Calculated properties

formula, symmetry, method, remark, elastic constant C11 [GPa], elastic constant C12 [GPa], elastic constant C44 [GPa]
NiAgCuAl, "F4̄3m, no. 216", SevenNet-0 (machine-learned potential), -, 133.0, 133.2, 48.71
TiGe, "F4̄3m, no. 216", PET-OMat-S (machine-learned potential), doubtful: the cell is unstable against strain in DFT, 55.56, 61.91, -8.68